Calculated properties

AM05 run on Pt2NiZn (100) surface [I4/mmm], 3.9 Å film (remark: doubtful: it includes the strain energy of another functional's geometry) finished: surface energy per unit area = 2.33 J/m^2
r2SCAN run on Sc4Au3In (11-20) surface [R-3m], 9.6 Å film finished: surface energy per unit area = 1.13 J/m^2
PET-OMAD-S (machine-learned potential) run on Hg2Zn3Se3Te2 (010) surface [Cm], 6.3 Å film finished: surface energy per unit area = 0.27 J/m^2
LDA run on rutile-type silicon dioxide (001) surface, 9.4 Å film finished: surface energy per unit area = 3.19 J/m^2; vs lab value: SiO2 (phase not stated): mean surface energy = 0.287 J/m² (surface free energy in vacuo)
r2SCAN+D4 run on Na5InO4 (010) surface [Pmmn], 15.2 Å film finished: surface energy per unit area = 0.85 J/m^2
HISS run on YbPt3 (111) surface [Pm-3m], 9.3 Å film (remark: doubtful: it includes the strain energy of another functional's geometry) finished: surface energy per unit area = 1.30 J/m^2
r2SCAN run on IrCuZnGa (100) surface [I-4m2], 5.7 Å film finished: surface energy per unit area = 1.64 J/m^2
r2SCAN run on Ag2SnTiS4 (110) surface [Pmn21], 10.5 Å film finished: surface energy per unit area = 0.14 J/m^2
r2SCAN run on BaCo2Ga5 (100) surface [Immm], 4.0 Å film finished: surface energy per unit area = 1.06 J/m^2
PBEsol run on MgIn2 (010) surface [Cm], 10.0 Å film finished: surface energy per unit area = 0.58 J/m^2
HSE06 run on ScPbIO6 (11-20) surface [P312], 10.7 Å film (remark: doubtful: it includes the strain energy of another functional's geometry) finished: surface energy per unit area = 0.98 J/m^2
r2SCAN run on PbS (lead(II) sulfide) [P63/mmc], (11-20) facet, 4.1 Å film finished: surface energy per unit area = 0.24 J/m^2